crystal  symmetry  theory  bulk elastic modulus [GPa]
Al₃As₂P  No. 36  SevenNet-l3i5 (machine-learned potential)  74
Ba₄Si₃GeO₁₂  No. 1  MACE-MPA-0 (machine-learned potential)  52
LiFe6Si3Ge  R3m  PET-OMat-S (machine-learned potential)  165
ordered W₀.₂₅Mo₀.₇₅S₂  No. 8  PET-OMat-S+D3(BJ) (machine-learned potential)  59
Hg₂Cd₄SeSTe₄  No. 5  PET-MAD-S 1.6 (machine-learned potential)  42
Pb₂SnGeSi₈  No. 8  MACE-MPA-0 (machine-learned potential)  65
ReMoNbS₆  No. 8  PET-MAD-S 1.6+D3(BJ) (machine-learned potential)  52
AlInO₃  No. 8  SevenNet-0+D3(BJ) (machine-learned potential)  103